First-principles data

The reaction [CH3O3S]* + MoO2Cl2 → Cl* + [CH3O3S]MoO2Cl at a full inhibitor layer of methanesulfonic acid (bound by MeSO3H + OH* → CH3SO3* + H2O; 3.6 per nm²), less one molecule per cell, on amorphous Al2O3 with 7.2 OH per nm² (1.11 nm² cell) was studied in ωB97M-V//r2SCAN+rVV10 (remark: not checked against measurements; one patch of a glass that a learned potential made; the slab has a lower form), where its transition-state energy (relative to the separated reactants) equals 0.51 eV, its activation barrier (from the adsorbed state) equals 1.74 eV, its reaction energy (from the separated reactants to the adsorbed products) equals -0.97 eV and its reaction energy (from the separated reactants to the separated products) equals 0.68 eV.
Within DFT (r2SCAN), the 4H polytype of SiC (P6₃mc) with germanium substituted for 6.25% of its carbon atoms (3.0×10²¹ dopants per cm³) (periodic array of neutral dopants, site beside 4 Si (hexagonal), at the undoped r2SCAN lattice, site symmetry 3m, no spin-orbit coupling) (remark: not checked against measurements; another form is close in energy, and other methods may prefer it; the valence band edge is ill-defined) is found to have a calculated mean energy of the second-lowest impurity band in the gap (above the valence band edge) of 0.77 eV, a calculated bottom of the second-lowest impurity band in the gap (above the valence band edge) of -0.17 eV, a calculated top of the second-lowest impurity band in the gap (above the valence band edge) of 1.51 eV, a filling of the second-lowest impurity band in the gap of 100 %, a share on Ge of the second-lowest impurity band in the gap of 35 % and a share on Ge's neighbors of the second-lowest impurity band in the gap of 28 %.
The reaction Si-N + HF → Si-F + H-N of one molecule with one Si-N bond in vitreous Si3N4 (at one 1.75 Å bond picked as typical, with the attacked Si bonded to 4 N, and the leaving N to 3 Si at angles of 113° and 123° to the bond) was studied in PBE0-D3(BJ) on r2SCAN+rVV10 geometries (remark: the same calculation in r2SCAN+rVV10 missed its lab check on reaction energies; a learned potential made the glass; other bonds change too; the molecule splits at another bond first; the attacked bond doesn't fully break), where its reaction energy (from the free gas and the empty glass, negative if favourable) equals -0.10 eV.
Within harmonic transition-state theory on rev-vdW-DF2, the reaction cyclo[CH(SiH3)CHCHCHCH]* → cyclo[CH(SiH2)CHCHCHCH]* + H* on Si-terminated C54-TiSi2(111) (remark: this method missed its lab check on barriers) is found to have a log10 of the forward rate constant in s⁻¹ (200 °C) of 11.4, a log10 of the forward rate constant in s⁻¹ (300 °C) of 11.6, a log10 of the forward rate constant in s⁻¹ (400 °C) of 11.7, a log10 of the backward rate constant in s⁻¹ (300 °C, per site at unit coverages) of 9.3 and a log10 of the reaction probability per collision from the gas (300 °C) of -0.3.
Within B3LYP-D4/C-PCM, the fourth transition state in the aqueous cleavage of the Si-N bond of Si(NH2)2F-NHSiH3 (a cluster model of silicon nitride) by H2O2 (keeping its O-O bond) (3 further explicit waters, etchant at 1 mol/L, associative path; at this point: H transfer) is found to have a Si-N distance (bond to the leaving group) of 1.722 Å and a magnitude of the imaginary frequency of 643 cm-1.
Within r2SCAN+rVV10 + harmonic transition-state theory on rescaled rev-vdW-DF2 geometries and vibrations, O penetration into IrAl(110) (Al/Ir termination) (the most weakly bound atom of an adsorbed layer of 9.8 O atoms/nm² (5 per cell), with the others left on the surface, from its most stable site on the surface to that up to 2.15 Å deep) (remark: not checked against measurements; the saddle leads to a state with another adatom moved) is found to have a log10 of the rate constant in s⁻¹ (200 °C) of -10.6, a log10 of the rate constant in s⁻¹ (300 °C) of -6.5 and a log10 of the rate constant in s⁻¹ (400 °C) of -3.7.
Within r2SCAN+rVV10, cubic (B1) GaN with 6.25% Ca on the cation sublattice and 2.08% compensating vacancies on the N sublattice (stress-free, one quasi-random Ga45Ca3N47 cell) is found to have a mean Bader charge of Ga of 1.70 e, a mean Bader charge of Ca of 1.44 e and a mean Bader charge of N of -1.72 e.
An H atom (neighbours Zn at 1.82 Å (which has 4 O), Zn at 1.84 Å (4 O); nearest O at 2.49 and 2.49 Å) with the most spin in its sphere at interstitial H (charge 0; as H on metal; nearest metals Zn at 1.8 Å, Zn at 1.8 Å, Zn at 2.7 Å, Zn at 2.9 Å and Zn at 2.9 Å) in amorphous Ga-Zn oxide (Ga:Zn = 1:5) was studied in LAK on r2SCAN geometries (remark: a learned potential made the glass; this form is never the stable one in HSE06), where its net s spin on the atom (in its PAW sphere) equals 0.170 electrons.
Al at the coincidence interface of Rh(111) with Al-terminated α-Al2O3(0001) (one solute atom per 0.75 nm², matched at 3:1 surface cells, rotated by 30°, Al2O3 strained by -2.2% and -2.2%) was studied in DFT (PBEsol) (remark: not checked against measurements; an idealized interface, with no sites tried inside the Al2O3; the cell's two interfaces act on each other across the thin layer), where its segregation energy from a substitutional site in bulk Rh (negative if bound) (most stable site) equals -0.37 eV.
Within rev-vdW-DF2//r2SCAN+rVV10, MoOCl4 adsorbed on a full inhibitor layer of (dimethylamino)trimethylsilane (bound by SiMe3(NMe2) + H* → SiC3H9* + C2H7N; 2.8 per nm²), less one molecule per cell, on amorphous SiO2 surface with an OH density of 4.1 nm⁻² (1.45 nm² cell) (remark: not checked against measurements; one patch of a glass that a learned potential made; the slab has a lower form) is found to have a molecular adsorption energy (negative if bound) of -0.54 eV.
The reaction OH(surface) + HF(g) → F(surface) + H2O(g) on slab of GaN(0001) passivated with OH on ¾ of its uppermost Ga atoms and H2O on the remaining ¼, after one-for-one replacement of OH by F to a coverage of 2.9 F/nm² (1.05 nm² cell) was studied in r2SCAN+rVV10 (remark: not checked against measurements; the polar slab has an unscreened field; the starting surface has a lower form), where its mean reaction energy (from zero up to this coverage) equals -0.32 eV and its mean reaction energy (from 1.0 per nm² up to this coverage) equals -0.30 eV.
H2* → 2 H* on EtCp/Ru(10-15) at 2.4 EtCp nm⁻² (1.69 nm² cell) was studied in optB88-vdW//rev-vdW-DF2 (remark: not checked against measurements; it may split as it lands), where its reaction energy (each species adsorbed separately) equals -0.71 eV.
Within B2GP-PLYP-D3(BJ)//ωB97X-D3(BJ), the gas-phase dissociative ionization e⁻ + NsBu2 → CH3CH2CHNCH(CH3)CH2CH3 + CH3⁺ + 2 e⁻ (parent molecule: di-sec-butylaminyl radical) (remark: not checked against measurements) is found to have a thermochemical threshold energy at 0 K of 10.49 eV.
Within B3LYP-D4/C-PCM with 12 explicit outer waters, [Au(SO3)(H2O)]- (solvent: water) (linear, singlet, ligand bound by 1 S; ligand, in any protonation state: sulfite) is found to have a mean bond length from Au to the ligand's S of 2.262 Å, a mean bond length from Au to water of 2.112 Å, a number of hydrogen bonds donated to the outer waters of 2 and a number of hydrogen bonds accepted from the outer waters of 7.
ZrRhSn (No. 189) (r2SCAN structure) was studied in LAK + Boltzmann transport with a constant mean free path (remark: not checked against measurements), where its transverse orbital magnetoresistance Δρ/ρ (averaged over three axes, with field times mean free path at 100 T nm) equals 0.81 %, its transverse orbital magnetoresistance Δρ/ρ (averaged over three axes, with field times mean free path at 1000 T nm) equals 31 %, its longitudinal orbital magnetoresistance Δρ/ρ (averaged over three axes, with field times mean free path at 100 T nm) equals 0.48 % and its longitudinal orbital magnetoresistance Δρ/ρ (averaged over three axes, with field times mean free path at 1000 T nm) equals 12 %.
An F atom (bonded to Si of the surface; one of 2 alike) of reacted F2 (split into 2 × F (on Si)) on Si0.5Ge0.5(100)-(2×1) with the dangling bond of every dimer atom saturated by one H (coverage 0.82 per nm²) was studied in HSE06 ΔSCF on r2SCAN+rVV10 geometries (remark: not checked against measurements; one random arrangement of the alloy; other products may be lower), where its core-level F 1s binding-energy shift (relative to F bonded to F in gaseous F2) equals -6.13 eV.